Computed values

[r2SCAN] alpha-quartz-type GaAsO4 [P3121]: net magnetic moment = 0.00 μB per atom
[r²SCANh] ZnIn2SnO6 [R3]: net magnetic moment = 0.00 μB per atom
[r2SCAN] TiRh2 [Pnma]: net magnetic moment = 0.00 μB per atom
[r²SCAN+rVV10] InSb2Te [P4/mmm]: net magnetic moment = 0.00 μB per atom
[r²SCAN+rVV10] ScTe2 [P-3m1]: net magnetic moment = 0.00 μB per atom
[r2SCAN] Lu2UO6 [Immm]: net magnetic moment = 0.00 μB per atom
[r²SCANh] marcasite-type ruthenium ditelluride [Pnnm]: net magnetic moment = 0.00 μB per atom
[r²SCAN+U] Cu6CrO8Cl [Fm-3m] (remark: the magnetic order is undecided): net magnetic moment = 0.19 μB per atom
[r2SCAN] FeCo5Al4 [R-3m]: net magnetic moment = 0.00 μB per atom
[r2SCAN] half-Heusler LiMgBi [F-43m]: net magnetic moment = 0.00 μB per atom
[r2SCAN] AgCd2InS4 [Cm]: net magnetic moment = 0.00 μB per atom
[r2SCAN] Hf3Ni2Si3 [Cmcm]: net magnetic moment = 0.00 μB per atom
[HSE06+D3] Ag2PbTeSe2 [Cmc21]: net magnetic moment = 0.00 μB per atom
[r2SCAN] Y3ZrN4 [R-3m]: net magnetic moment = 0.00 μB per atom
[r2SCAN] ThZnAsN [R-3m]: net magnetic moment = 0.00 μB per atom
[r2SCAN] CaAu6Si2 [P4/mmm]: net magnetic moment = 0.00 μB per atom
[r²SCAN+rVV10] LaAl [Cmcm]: net magnetic moment = 0.00 μB per atom
[r2SCAN] Fe2Pd5 [C2/c]: net magnetic moment = 1.18 μB per atom
[HSE06+D3] BiSb2Te3 [P-3m1]: net magnetic moment = 0.00 μB per atom
[r²SCAN+rVV10] ordered Sc2Te2.5S0.5 [C2/m]: net magnetic moment = 0.00 μB per atom
[r²SCAN+rVV10] CuPt2Se4 [Fd-3m]: net magnetic moment = 0.00 μB per atom
[r²SCAN+U] Ga4V2O9 [P-3c1]: net magnetic moment = 0.00 μB per atom
[r2SCAN] BaPb6Sn2 [Immm]: net magnetic moment = 0.00 μB per atom
[r²SCANh] LuAuO2 [R-3m]: net magnetic moment = 0.00 μB per atom
[HSE06] KAgO [I4/mmm]: net magnetic moment = 0.00 μB per atom
[r2SCAN] α-cristobalite silica [P41212]: net magnetic moment = 0.00 μB per atom
[vdW-DF-cx] La4P2Br3 [P-3m1]: net magnetic moment = 0.00 μB per atom
[r²SCANh] gallium(III) telluride [Cc]: net magnetic moment = 0.00 μB per atom
[r²SCAN+rVV10] AgGaTe2 [I-42d]: net magnetic moment = 0.00 μB per atom
[r2SCAN] Ca2CdAs2 [Cmc21]: net magnetic moment = 0.00 μB per atom
[r²SCAN+rVV10] Ba2Ag5Hg [Cmcm]: net magnetic moment = 0.00 μB per atom
[r2SCAN] TiPt5P [P4/mmm] (remark: the magnetic order is undecided): net magnetic moment = 0.04 μB per atom